Q: What does r2SCAN give for Ni on B's site at the perfect screw dislocation in BN (F-43m) (Burgers vector 1/2⟨110⟩, line along ⟨110⟩, lowest core structure found, one defect per 10.2 Å of line)?
A: The shortest interatomic distance from Ni in the bulk crystal (charge state -1) is 1.80 Å, the q_Löwdin(Ni), bulk, defect charge -1 is 1.21 e and the Hirshfeld moment on the Ni atom in the bulk crystal (q = -1) is 1.40 Bohr magnetons.

Task: estimate the ωB97M-V//r2SCAN+rVV10 result for the reaction O-VO(OiPr)2* + H2O + H2O → O-VO(OH)(OiPr)* + iPrOH + H2O (co-reactant's ligand exchange; following O-H* + VO(OiPr)3 → O-VO(OiPr)2* + iPrOH; the grafted V is bonded to one O of the surface) on alpha-cristobalite SiO2 (101) surface, single silanol coverage 4.9 /nm² (slab model with a 1.63 nm² lateral cell) (remark: not checked against measurements).
Answer: coadsorption energy of the two molecules prior to reaction (negative when bound) -1.26 eV, energy of reaction between isolated reactants and isolated products 0.41 eV, reaction energy from separated reactants to separated products, best site found 0.33 eV, ΔE_rxn from the separated reactants to the adsorbed products, prior to desorption -0.78 eV and ΔE_des for release of both gas-phase products 1.18 eV

Q: What does r2SCAN with semicore states give for an In atom (bonded to 5 O at 2.09 to 2.20 Å) in In-Ga-O in the amorphous phase (In:Ga at. ratio 1:2) (melt-quench model no. 7, without defects) (remark: such values missed their lab check, which had only other elements; a learned potential made the glass)?
A: The ¹¹⁵In quadrupolar coupling constant C_Q is -59 MHz.

Task: estimate the r2SCAN result for substitutional Na on the Hf site in amorphous Hf41Si11N48 (arithmetic mean over sites) (remark: not checked against measurements; a learned potential made the glass).
Answer: substitution energy relative to bulk Na and bulk Hf 2.02 eV

Task: estimate the LAK on r2SCAN geometries result for a Zn atom (bonded to 4 O at 1.92 to 2.04 Å) (the 3rd highest in coupling of 3 such) in amorphous In-Ga-Zn oxide (In:Ga:Zn = 5:1:3) (defect-free, quenched sample 5) (remark: such values missed their lab check; a learned potential made the glass).
Answer: ⁶⁷Zn quadrupole coupling C_Q (eQV_zz/h) -21.1 MHz

Task: estimate the r2SCAN on HSE06 geometries result for an Ir-for-Hf substitution (Ir_Hf) in monoclinic hafnium oxide (charge 0, spin 1/2, about C1 symmetry, nucleus: O with 1 Ir at 1.94 Å and 2 Hf at 2.06 to 2.16 Å, 1.94 Å from the atom with the most spin).
Answer: C_Q(¹⁷O) -5.35 MHz and Voronoi atomic spin population ρ 0.082 electrons

Task: estimate the DD-PBE0 on HSE06 geometries result for a Cl-for-O substitution complexed with a Ge-for-Zr substitution (Cl_O–Ge_Zr) in monoclinic zirconia (P21/c) (charge 0, spin 1/2, on the O site with 3 Zr at a mean 2.09 Å, about C1 symmetry, nucleus: O with 3 Zr at 2.11 to 2.19 Å, 2.49 Å from the atom with the most spin) (remark: this charge is never the stable one).
Answer: isotropic hyperfine interaction with the oxygen-17 nucleus -31.2 MHz, axial component of the ¹⁷O hyperfine tensor, (A∥ − A_iso)/2 -5.88 MHz, C_Q(¹⁷O) -0.38 MHz and Voronoi atomic spin population ρ 0.050 electrons

Task: estimate the rev-vdW-DF2 result for a 6-atom Pt cluster on β-Si3N4(10-10) with 4.5 NH2 and 4.5 NH per nm² (lowest form found, unreacted with the surface) (remark: the same calculation in r2SCAN+rVV10 missed its lab check; a lower flat form between the capping groups may have been missed; rests on an intact structure that is metastable against reacting with the surface; the program warned about an electronic state; the flat form isn't level).
Answer: E_b/n relative to isolated gas-phase atoms (positive = bound) 4.30 eV

Task: estimate the r2SCAN+rVV10 result for threefold-coordinated Ge atom bonded to two Ge and one O, close to the Al2O3/Ge(001) interface (0.3 Å into the Ge from interface 2, the lower (001) face of Ge against Al2O3, total charge 0, reaction: Ge-H + H′2 → Ge-H′ + HH′) (remark: one path at one site in one model; more than one step, with one saddle converged; not checked against measurements).
Answer: relative energy of the transition structure (zero: neutral passivated defect alone + gaseous H2) 1.85 eV

Task: estimate the ωB97M-V/C-PCM//B3LYP-D4 result for aqueous-phase scission of the germanium–silicon bond in Ge(SiH3)(OH)2-SiH3 (a molecular model for SiGe) by the OH⁻ ion (6 additional explicit water molecules, 1 M etchant, associative mechanism) (remark: this method missed its lab check; the change with temperature is unreliable; ωB97M-V's barriers for Ge and SiGe are far above those from measured etch rates).
Answer: log₁₀(k_TST/s⁻¹) per bond (80 °C, [etchant] = 1 M) 1.8

Task: estimate the B3LYP-D4/C-PCM result for the intermediate in the aqueous cleavage of the Si-N bond of Si(OH)3-NHSiH3 (a cluster model of silicon nitride) by water (1 further explicit water, in pure water, associative path; at this point: adduct).
Answer: Si(central)–N(leaving) bond length 2.027 Å

Task: estimate the r2SCAN+rVV10 result for a Cl atom (bonded to W, and to Ir of the surface; Cl-W 2.55 Å, Cl-surface Ir 2.40 Å; one of 2 alike) of intact adsorbed WOCl4 on clean Ir(111) surface (adsorbate coverage of 0.98 per nm²) (remark: partly dissociated, with a bond stretched by over 18%; at best metastable, as a reacted form is lower).
Answer: height above the topmost non-hydrogen atom of the adsorbate-free surface 2.4 Å